Computed values

Ta2Cs3As4O12Cl (R-3m, no. 166), Ge atom occupying an As lattice site by derived from HSE06, and from the study of a defect (r2SCAN, against HSE06's band edges) → impurity acceptor level depth, measured from the closest band edge 1.71 eV
RbGaO2 (I-42d), Zn on Ga's site by derived from HSE06, and from the study of a defect (r2SCAN, against HSE06's band edges, with one trapped carrier's self-interaction removed) → impurity acceptor level depth, measured from the closest band edge 1.91 eV
Mg3B2N4 (P2/c, no. 13), Li atom occupying a Mg lattice site by derived from HSE06, and from the study of a defect (r2SCAN, against HSE06's band edges, with one trapped carrier's self-interaction removed) → impurity acceptor level depth, measured from the closest band edge 1.64 eV
SiSe2 (I-42d, no. 122), B atom occupying a Si lattice site by derived from HSE06, and from the study of a defect (r2SCAN, against HSE06's band edges, with one trapped carrier's self-interaction removed) → impurity acceptor level depth, measured from the closest band edge 1.54 eV